Simulation summary

compound, system, functional, remark, result
"amorphous mixed oxide of indium, gallium and zinc in the atomic proportions 3:2:1", "O atom (bonded to 1 In, 1 Ga and 1 Zn; 3.69 Å from the defect) at an O vacancy holding two H (charge 0; as two H on metals; the missing O was bonded to 1 In, 1 Ga and 1 Zn; nearest metals Ga at 1.8 Å, Zn at 1.9 Å, In at 2.2 Å, Ga at 3.2 Å and Ga at 3.5 Å)", HSE06 on r2SCAN geometries, such values missed their lab check; a learned potential made the glass, C_Q (e²qQ/h) of ¹⁷O 5.08 MHz
"tetragonal Hf0.5Zr0.5O2:Sc,P (P42/nmc, 3.12% Sc and 3.12% P relative to all cations)", "fully relaxed, single Hf15Zr15ScPO64 SQS", HSE06 on r2SCAN+rVV10 geometries, not checked against measurements, "highest occupied energy level vs. that of the polar Pca2_1 polymorph, aligned on the anions -0.25 eV; CBM relative to the polar Pca21 phase's CBM, anion-aligned 0.13 eV"
"amorphous mixed oxide of indium, gallium and zinc in the atomic proportions 3:1:1", "In atom (bonded to 5 O at 2.04 to 2.20 Å), pristine, quenched model 6", HSE06 on r2SCAN geometries, "such values missed their lab check, which had only other elements; a learned potential made the glass", QCC C_Q for In-115 340 MHz
wurtzite GaN, "Mn–O defect pair (Mn_Ga–O_N), charge +1, spin 2, about Cs symmetry, nucleus: Ga with 4 N at 1.93 to 1.95 Å, 3.23 Å from the atom with the most spin, mean of 2 alike", DD-PBE0 on HSE06 geometries, the isotropic part lacks core polarization, isotropic hf interaction constant a of ⁶⁹Ga 16.2 MHz; axial hyperfine coupling constant b of ⁶⁹Ga (with A∥ = a + 2b) 1.16 MHz
"amorphous mixed oxide of indium, gallium and zinc in the atomic proportions 2:3:1", "mean spectrum of 8 random O atoms, defect-free quenched configuration #1, spectral broadening 1 eV, measured ZnO peak used as the energy calibration standard", r2SCAN with half a core hole, such values missed their lab check; a learned potential made the glass, O K-edge XANES onset energy at σ = 0.25 Mb 532.15 eV; centroid energy of the O K-edge absorption spectrum between 528 and 548 eV 538.97 eV; O K-edge XANES peak energy (peak 1 of 2) 535.6 eV; energy position of oxygen K-edge XANES peak 2 of 2 538.1 eV
α-GeSe, "Li interstitial, atoms exchanged with reservoirs of the pure elements", r2SCAN+rVV10 with HSE06 band edges, a lower state may be missing; not checked against measurements, formation energy ΔEf with the Fermi level at the center of the bandgap -0.74 eV; lowest-formation-energy charge state at midgap 1 e
lone H adatom on W-terminated WC(0001) with nothing else adsorbed, -, transition-state theory on rev-vdW-DF2 with r2SCAN+rVV10's prefactor, the same calculation in r2SCAN+rVV10 missed its lab check on barriers, jump rate per path along the easiest diffusion direction at 25 °C 2.7e+07 s⁻¹; jump rate per path along the easiest diffusion direction at 100 °C 3.9e+08 s⁻¹; jump rate per path along the easiest diffusion direction at 250 °C 8.8e+09 s⁻¹; jump rate per path along the easiest diffusion direction at 400 °C 5e+10 s⁻¹
diamond cubic Si, "Au–In defect pair (Au_Si–In_Si), charge 0, spin 1, about C3v symmetry, nucleus: Si with 4 Si at 2.35 to 2.36 Å, 5.93 Å from the atom with the most spin, mean of 6 alike", DD-PBE0 on HSE06 geometries, the ground state is unsure, site spin magnetisation (Voronoi-cell integration) 0.029 electrons
"amorphous mixed oxide of indium, gallium and zinc in the atomic proportions 1:4:1", nearest metal to an H on metal at an O vacancy holding one H (charge -1; with two electrons trapped on metals), r2SCAN ΔSCF, "not checked against measurements; a learned potential made the glass; without the cell's charged background, about 0.2 eV higher per unit of positive charge; some sites may ionize in a larger cell; some sites include a lasting rearrangement of the glass; most sites are probably less stable than at charge +1", "ΔEB(Zn 2p) relative to the Zn average in the defect-free film (minimum of 6 Zn sites) -0.61 eV; Zn 2p core-level binding energy shift relative to the Zn average in the defect-free film (maximum over 6 sites where the atom is Zn) 0.51 eV; Zn 2p core-level shift (CLS) from the mean Zn 2p binding energy of the defect-free film, averaged over the 3 sites with 3 O and 1 H nearest neighbours 0.11 eV; Zn 2p core-level shift (CLS) from the mean Zn 2p binding energy of the defect-free film, averaged over the 3 sites with 4 O and 1 H nearest neighbours -0.07 eV"
a-In-Zn-O (cation ratio In:Zn = 1:1), "O atom (of a hydroxyl; neighbours Zn at 2.03 Å (which has 5 O), In at 2.27 Å (6 O), In at 2.36 Å (5 O); H at 0.984 Å; 0.98 Å from the defect) at interstitial H (charge +1; as a hydroxyl; nearest metals Zn at 2.5 Å, Zn at 2.6 Å, Zn at 2.6 Å, In at 2.6 Å and In at 2.8 Å)", r2SCAN ΔSCF, "a learned potential made the glass; without the cell's charged background, about 0.2 eV higher per unit of positive charge", "O 1s chemical shift in binding energy, referenced to the average of all O sites in the defect-free film 1.20 eV"
clean Mo(110) surface after addition of 1.2 N/nm², "recoil ejection of Mo from the surface, outward normal kick, Mo site with 10 Mo-Mo and 1 Mo-N bonds to the surface, 1.10 Å down from the uppermost atom, 0.84 nm² surface cell at 0 K", DFT (r2SCAN), -, mean length of its Mo–Mo bonds with the surface prior to the kick 2.88 Å; d(Mo–N) for the bond to the surface before the kick 2.48 Å; net Bader charge of the kicked molybdenum atom prior to recoil 0.14 e; mean Bader charge on the bonded Mo neighbors before the kick 0.06 e; mean Bader charge on the bonded N neighbors before the kick -1.14 e
ScF3(100) surface at its five-coordinated site, "ligand transfer F* + AlCl(CH3)2 → Cl* + AlF(CH3)2, which hands Cl to a top Sc atom (originally bonded to 5 F; already with 1 Cl in place of as many F), lateral cell area of 1.62 nm²", rev-vdW-DF2//r2SCAN+rVV10, r2SCAN+rVV10 missed its lab check on barriers; a higher saddle may lie on the way; a lower path may exist; other bonds change too; the saddle covers only part of the step; the saddle may be that of another motion, barrier height measured from the adsorbed state 1.14 eV; ETS relative to the separated reactants -0.77 eV; reverse barrier from the adsorbed products 0.36 eV
diamond-cubic Ge, "In–P defect pair (In_Ge–P_Ge), at the measured lattice, charge 0, atom: P with 3 Ge at 2.39 Å and 1 In at 2.56 Å, part of the defect", PBEsol ΔSCF on r2SCAN geometries, "such values missed their lab check, which had only other elements; one k-point can split like atoms by about 0.3 eV; less sure, as charge may have moved towards the hole", P 2p BE shift referenced to the phosphorus-on-germanium defect with charge +1 -0.55 eV
"SiH2I2/C54-TiSi2(111) (Si termination, N(CH3)2 precoverage 3.7 nm⁻²)", simulation cell of 1.36 nm² in the surface plane, r2SCAN+rVV10//rev-vdW-DF2, the same calculation in rev-vdW-DF2 missed its lab check on clean surfaces; it may split as it lands, adsorption energy E_ads (negative = bound) -0.45 eV
the Si vacancy on Mo/Si-terminated C11b MoSi2(110), ideal cut, DFT (PBEsol), not checked against measurements; this ideal face wouldn't be stable in equilibrium; may not be converged with the cell's size, ΔEf^eff vs. stoichiometric bulk at 300 °C 1.31 eV
polar Pca2_1 ZrO2(111) slab between the (0001) faces of two ruthenium electrodes shorted together, "6 cation planes thick, hcp Ru strained to fit the film, abrupt single-domain model, polarization counted from cubic fluorite, with 1/2 O removed and 1/2 N added for each outermost cation at its top interface, polarized toward the top interface, planes counted from the interface that the polarization points away from", r2SCAN+rVV10, not checked against measurements, mean cation Bader charge q_Bader in cation plane 1 2.57 e; mean cation Bader charge q_Bader in cation plane 2 2.68 e; mean cation Bader charge q_Bader in cation plane 3 2.68 e; mean cation Bader charge q_Bader in cation plane 4 2.68 e; mean cation Bader charge q_Bader in cation plane 5 2.68 e; mean cation Bader charge q_Bader in cation plane 6 2.45 e
"amorphous InGaZnO4 slab, bare before 12.0 HCl per nm² were added", "recoil ejection of Ga(OH2) from the surface, one run with Ga(OH2) recoiling as a unit at an initial 20.41 eV along the outward normal, bound to the surface by 4 Ga–O bonds, its Ga starting 6.90 Å below the uppermost atom, 1.16 nm² supercell at 0 K", r2SCAN molecular dynamics, "may be off, as the trajectory didn't conserve energy well; a learned potential made the glass", PE gain (t = 194.66 fs) 9.19 eV; PE gain (t = 209.63 fs) 9.19 eV; PE gain (t = 227.03 fs) 9.32 eV; PE gain (t = 244.05 fs) 9.44 eV; PE gain (t = 261.06 fs) 9.20 eV
substitutional C on an O site with added H near the amorphous HfO2/amorphous In3GaZn2O8 interface, 0.5 Å into the a-In3GaZn2O8 from interface 1, HISS, one site in one model; one charge is only metastable; the glass itself may hold the carrier; the passivant doesn't stay bonded at the defect; includes a wider rearrangement of the stack; the same calculation in HSE06 missed its lab check, (+3/+2) charge transition level above the a-In3GaZn2O8 VBM 3.83 eV
clean InP(110), "reaction SiH3(NiPr2) → SiH3* + NiPr2* (dissociative adsorption), 1.47 nm² slab cell", transition-state theory on rev-vdW-DF2//r2SCAN+rVV10, r2SCAN+rVV10 missed its lab check on barriers; a lower path may exist, "log₁₀ of the first-order rate constant for reaction from the adsorbed state, in s⁻¹, at 100 °C -3.0; log₁₀ of the first-order rate constant for reaction from the adsorbed state, in s⁻¹, at 200 °C 0.3; log₁₀ of the first-order rate constant for reaction from the adsorbed state, in s⁻¹, at 300 °C 2.4; log₁₀ of the first-order rate constant for reaction from the adsorbed state, in s⁻¹, at 400 °C 3.9"
a free-standing (100) film of 6 cation layers cut from antipolar orthorhombic (Pbca) Hf0.5Zr0.5O2, "indexed on a 10.0 × 5.2 × 5.1 Å cell, Hf and Zr in alternate planes, with 1 × (O replaced by 2 F) on each face per 27 Å² cell", one-shot HSE06 on r2SCAN+rVV10 orbitals and geometries, not checked against measurements; the bare film is only metastable, "total-energy change per oxygen atom of the bare film replaced by 2 F, with uptake of HF and release of H2O (exothermic if negative) -2.461 eV; ionisation energy minus that of the adsorbate-free film (taken from the bulk valence band edge, mean of both sides) 1.18 eV"
clean amorphous Al2O3 surface, "etch step CHF3(g) → CF2 (near the surface, with no covalent bond to it) + F (on 1 Al) + H (on 1 O) (CHF3 breaking its C-F bond), periodic slab with a lateral area of 1.11 nm²", r2SCAN+rVV10, one patch of a glass that a learned potential made; other bonds change too; charges from the smooth valence density, overall Bader (AIM) charge on the atoms of gas-phase origin at the TS geometry -0.13 e
α-cristobalite SiO2(101) surface with 4.9 single silanol groups per nm², "F atom (in CH3F4W; bonded to W; accepting an H bond from O; one of 4 alike) of the adsorbed product of the step O-WF5* + AlMe3 → O-WMeF4* + AlMe2F (earlier: WF6 binds at O-H and loses F as HF), θ = 0.61 nm⁻²", r2SCAN+rVV10, the product may have lower forms, d(F–W) 1.90 Å; hydrogen-bond distance to the H of the donor O–H group 1.99 Å; z coordinate relative to the highest non-hydrogen atom of the slab without adsorbate 1.9 Å
(0001) surface of β-Si3N4 covered with NH2 (6.0 nm⁻²) and NH (6.0 nm⁻²), "reaction N-H* + SiHMe3 → N-SiMe3* + H2 (first ligand exchange), periodic cell with a 1.50 nm² cross section", transition-state theory on HSE06-D3(BJ)//r2SCAN+rVV10 with a CCSD(T) cluster correction, r2SCAN+rVV10 missed its lab check on barriers, log10 of the reaction rate per free site (s⁻¹) from the gas phase at 1 Torr and 100 °C -19.6; log10 of the reaction rate per free site (s⁻¹) from the gas phase at 1 Torr and 200 °C -15.5; log10 of the reaction rate per free site (s⁻¹) from the gas phase at 1 Torr and 300 °C -12.7; log10 of the reaction rate per free site (s⁻¹) from the gas phase at 1 Torr and 400 °C -10.8; log10 of the first-order rate constant in s⁻¹ for barrier crossing from the adsorbed state at 100 °C -12.8; log10 of the first-order rate constant in s⁻¹ for barrier crossing from the adsorbed state at 200 °C -7.7
interstitial H near the interface of orthorhombic Hf0.5Zr0.5O2(100) on amorphous Al2O3, "3.5 Å into the amorphous Al2O3 from interface 1, bonded to 1 O at charge +1, bonded to 2 Al at charge -1", hybrid DFT (HSE06), one site in one model; its depth differs with its charge; this method missed its lab check; includes rebonding, mass-weighted distortion ΔQ (+1/-1) 9.9 amu^½ Å
amorphous Ga-Zn oxide (Ga:Zn = 1:5), "O atom (neighbours Zn at 1.94 Å (which has 4 O), Zn at 2.01 Å (4 O), Zn at 2.02 Å (4 O), Zn at 2.03 Å (4 O)), defect-free, quenched sample 4, 1 eV broadening, energy scale calibrated to ZnO's measured peak", r2SCAN with half a core hole, not checked against measurements; a learned potential made the glass, "O K-edge σ_abs at peak 1 of 2 1.17 Mb; σ_peak (O K-edge, 2nd of 2 peaks) 0.69 Mb"
amorphous In-Ga-Zn oxide (In:Ga:Zn = 1:3:6), "O atom (bonded to 2 Ga and 1 Zn; 2.93 Å from the defect) at interstitial H (charge -1; as H on metal; nearest metals Zn at 1.6 Å, Zn at 1.8 Å, Ga at 2.5 Å, Zn at 3.1 Å and Zn at 3.3 Å)", HSE06 on r2SCAN geometries, such values missed their lab check; a learned potential made the glass; usually not the lowest form at this charge, C_Q (e²qQ/h) of ¹⁷O 4.90 MHz
gas-phase silylation Ni(dmap)2 + Si2H6 → Ni(SiH3)(dmap) + SiH3OCH(CH2N(CH3)2)(CH3), dmap: 1-dimethylamino-2-propoxide, r2SCAN-D4//ωB97X-D3(BJ), "not checked against measurements; the saddle lies below the separated products; part of the path wasn't followed, so the barrier may be higher", "ΔH‡ at 298 K, triplet, vs. separated reactants 27.4 kJ/mol"
non-polar orthorhombic (Pbcn) Hf0.5Zr0.5O2 with Ta on 12.5% of the cation sites and N on 6.25% of the anion sites, "stress-free, one quasi-random Hf14Zr14Ta4O60N4 cell", r2SCAN+rVV10, not checked against measurements, shortest pseudocubic lattice parameter 4.944 Å; intermediate pseudocubic lattice constant 5.175 Å; longest cell edge in the pseudocubic setting 5.663 Å
clean TiN(100) surface, "ordered monolayer of the carboxylic acid C7HF5O2 (R-COOH → RCOO* + ½ H2, R = pentafluorophenyl), Γ = 2.8 molecules nm⁻², 1/cell", BEEF-vdW on rev-vdW-DF2 geometries, this kind of calculation missed its lab check; such changes were mostly too negative, change in work function after coating (Δφ) 1.28 eV
dissociative electron attachment to gas-phase Cr(C6H6)(CO)3 producing Cr(C6H6)(CO)2⁻ and CO, -, ωB97M-V//ωB97X-D3(BJ), not checked against measurements; the double hybrid and the other functionals disagree, thermochemical reaction threshold ΔE(0 K) 0.99 eV
adsorbate-free anatase TiO2(101), "ligand transfer O* + CF4 → O-CF3* + F*, which hands F to a top Ti atom (originally bonded to 5 O), lateral cell area of 1.55 nm²", r2SCAN+rVV10, -, "ΔE_ZPE for the barrier measured from the adsorbed state -0.05 eV; zero-point energy correction to the transition-state energy, relative to the separated reactants -0.03 eV; ΔZPE_ads (before reaction) 0.02 eV; zero-point contribution to the reaction energy, referenced to the separated reactants and taken to the product 0.02 eV"
a-In-Zn-O (cation ratio In:Zn = 1:5), "O atom (bonded to 4 Zn; 2.88 Å from the defect) at an O vacancy holding two H (charge +2; as one H on metal and a hydroxyl; the missing O was bonded to 4 Zn; nearest metals Zn at 1.7 Å, Zn at 2.0 Å, Zn at 2.2 Å, Zn at 2.6 Å and In at 3.1 Å)", DFT (r2SCAN), such values missed their lab check; a learned potential made the glass; includes a lasting rearrangement of the glass, C_Q (e²qQ/h) of ¹⁷O 3.90 MHz; asymmetry parameter η of the electric field gradient tensor 0.26